Simulation summary

| crystal | system | method | remark | result |
|---|---|---|---|---|
| amorphous InGaZnO4 of low density (5.24 g/cm³) | Zn atom (bonded to 4 O; 2.96 Å from the defect) at interstitial H (charge -1; as H on metal; nearest metals Ga at 1.5 Å, Ga at 2.8 Å, Zn at 3.0 Å, Ga at 3.1 Å and Zn at 3.7 Å) | DFT-r2SCAN | such values missed their lab check; a learned potential made the glass; usually not the lowest form at this charge | nuclear quadrupole coupling constant C_Q of ⁶⁷Zn 32.3 MHz; quadrupolar asymmetry parameter ηQ 0.24 |
| amorphous In-Zn oxide (In:Zn = 1:3) | Zn atom (bonded to 4 O; 2.54 Å from the defect) at interstitial H (charge -1; as a hydroxyl; nearest metals Zn at 2.3 Å, Zn at 2.4 Å, Zn at 2.5 Å, Zn at 2.7 Å and Zn at 2.9 Å) | DFT-r2SCAN | such values missed their lab check; a learned potential made the glass; it may ionize in a larger cell; metals trap two of the electrons, and in HSE06 such forms are almost never as stable as charge +1; includes a lasting rearrangement of the glass | nuclear quadrupole coupling constant C_Q of ⁶⁷Zn -19.9 MHz; quadrupolar asymmetry parameter ηQ 0.76 |
| amorphous oxide of Ga and Zn in the atomic ratio 1:1 | Zn atom (bonded to 5 O; 3.95 Å from the defect) at an O vacancy (charge 0; the missing O was bonded to 1 Ga and 3 Zn; nearest metals Zn at 1.5 Å, Ga at 1.7 Å, Zn at 1.8 Å, Zn at 2.5 Å and Ga at 3.3 Å) | DFT-r2SCAN | such values missed their lab check; a learned potential made the glass | nuclear quadrupole coupling constant C_Q of ⁶⁷Zn -10.0 MHz; quadrupolar asymmetry parameter ηQ 0.28 |
| a-InGaZnO (In:Ga:Zn = 5:1:6) | Zn atom (bonded to 4 O; to 5 O without the defect; 3.99 Å from the defect) at interstitial H (charge -1; as H on metal; nearest metals Zn at 1.9 Å, In at 2.0 Å, In at 2.2 Å, Zn at 3.2 Å and Ga at 3.3 Å) | LAK on r2SCAN geometries | such values missed their lab check; a learned potential made the glass; usually not the lowest form at this charge | nuclear quadrupole coupling constant C_Q of ⁶⁷Zn -23.0 MHz |
| amorphous In-Ga-Zn oxide (In:Ga:Zn = 3:1:2) | Zn atom (bonded to 4 O; 3.32 Å from the defect) at interstitial H (charge -1; as a hydroxyl; nearest metals Zn at 2.5 Å, Ga at 2.9 Å, In at 2.9 Å, Ga at 2.9 Å and In at 3.0 Å) | LAK on r2SCAN geometries | such values missed their lab check; a learned potential made the glass; it may ionize in a larger cell; metals trap two of the electrons, and in HSE06 such forms are almost never as stable as charge +1 | nuclear quadrupole coupling constant C_Q of ⁶⁷Zn 33.3 MHz |
| a-InGaZnO (In:Ga:Zn = 1:1:2) | Zn atom (bonded to 4 O; 3.87 Å from the defect) at an O vacancy holding one H (charge -1; as H on metal; the missing O was bonded to 1 In, 1 Ga and 2 Zn; nearest metals Zn at 2.0 Å, Ga at 2.0 Å, In at 2.1 Å, Zn at 2.3 Å and Zn at 3.4 Å) | LAK on r2SCAN geometries | such values missed their lab check; a learned potential made the glass; it may ionize in a larger cell; metals trap two of the electrons, and in HSE06 such forms are almost never as stable as charge +1 | nuclear quadrupole coupling constant C_Q of ⁶⁷Zn 18.0 MHz |
| a-InGaZnO (In:Ga:Zn = 2:1:1) | Zn atom (bonded to 4 O; 3.19 Å from the defect) at an O vacancy holding one H (charge +1; as H on metal; the missing O was bonded to 2 Ga and 1 Zn; nearest metals Ga at 1.9 Å, Zn at 1.9 Å, Ga at 2.4 Å, Ga at 2.4 Å and Ga at 3.4 Å) | HSE06 on r2SCAN geometries | such values missed their lab check; a learned potential made the glass | nuclear quadrupole coupling constant C_Q of ⁶⁷Zn -5.0 MHz |
| a-InGaZnO (In:Ga:Zn = 1:1:4) | Zn atom (bonded to 4 O; 3.95 Å from the defect) at an O vacancy (charge +2; the missing O was bonded to 1 In and 3 Zn; nearest metals In at 2.0 Å, Zn at 2.4 Å, Zn at 2.4 Å, Zn at 2.5 Å and Zn at 3.1 Å) | HSE06 on r2SCAN geometries | such values missed their lab check; a learned potential made the glass | nuclear quadrupole coupling constant C_Q of ⁶⁷Zn -25.6 MHz |